DFT results

| Compound | Symmetry | Case | Method | Remark | Hole eff. mass (directional harmonic avg.) [mₑ] |
|---|---|---|---|---|---|
| thenardite (Na2SO4) | Fddd | +3% biaxial strain in the (001) plane, other dimensions held | DFT-PBEsol | doubtful | 7.172 |
| orthorhombic Pb₂SeTe | Pmn2₁, #31 | - | r²SCAN+rVV10 | doubtful | 0.146 |
| trigonal SnHfSe₄ | P-3m1, #164 | - | optB88-vdW | - | 0.612 |
| ferroelectric LiNbO3 | R3c | -1% uniaxial strain along [1-100] | DFT (LDA) | - | 1.832 |